Simulation summary

r2SCAN+D3(BJ)-ATM predicts that Cs2UO4 in I4/mmm has a theoretical lowest direct band-gap energy E_dir of 2.079 eV. PBEsol gives Co11Pb4Si in Pm-3m a density of states within about 0.4 eV of the Fermi energy of 1.224 states/eV per atom, a near-EF spin polarization of -61.25 %, a largest atomic spin magnetic moment of 1.511 μ_B, a MAE (positive for easy axis) of 0.000 meV/atom, an E_MCA/V (easy axis positive) of 0.000 MJ/m³ and an orbital part of the moment on the most strongly magnetic element of 0.086 μ_B. optB88-vdW gives a neutral native Tl interstitial (Tl_i) in HgTl2F2 in I4/mmm (25-atom cell, from the pure elements) (remark: doubtful: it includes the strain energy of another functional's geometry) a formation energy E_f of 1.25 eV. TASK predicts that Sb substituting for P (next to 4 In) in In3Ga4P4As3 in R3m (1 in 12) has a theoretical max. energy gap near EF of 0.904 eV and a theoretical HOMO-LUMO gap of 0.904 eV. r2SCAN+SOC gives the neutral Ba vacancy (VBa) in BaCaGa2Si2 in P63/mmc (36-atom cell) a density of states within about 0.4 eV of the Fermi energy of 0.326 states/eV per atom. HISS gives a neutral N interstitial in Ag14GaGe in Amm2 (32-atom cell) a density of states within about 0.4 eV of the Fermi energy of 0.219 states/eV per atom. PET-MAD-S 1.6 (machine-learned potential) predicts that In3AsSb2 in C2/m has a volume per atom of 27.2 A^3/atom. PBEsol predicts that a W substitutional on Pd (WPd) in MoSi2-type Ti2Pd (20% W) has a density of states within about 0.4 eV of the Fermi energy of 0.939 states/eV per atom. r2SCAN+SOC gives a Zn substitutional on Al (ZnAl) in Y3Ni6Al2 in Im-3m (1 in 8) an energy of substitution of 0.57 eV. HSE06 predicts that a Pd substitutional on Li (PdLi) in Li2Sn2Se3 in P-1 (1 in 10) has a theoretical max. energy gap near EF of 0.374 eV and a theoretical HOMO-LUMO gap of 0.000 eV. LDA gives CrMoCN(11-20) in P3m1 (7.0 Å film) (remark: doubtful: it includes the strain energy of another functional's geometry) a specific surface energy of 3.07 J/m². PBE0-1/3+SOC predicts that Ca2GeP2 in Cmc21 has a theoretical max. energy gap near EF of 1.609 eV and a theoretical HOMO-LUMO gap of 1.609 eV.